DFT results

tantalum mononitride (TaN) (P63/mmc, No. 194) was studied in r2SCAN meta-GGA, where its density of electronic states g(E) within roughly 0.2 eV on either side of the Fermi level equals 0.238 states/eV per atom.